{"formula": "orthorhombic V4Mo2MnFe", "sg": "Pmm2, no. 25", "xc": "DFT-r2SCAN", "Fe–neighbour distance averaged over the 14 closest atoms [Å]": 2.701}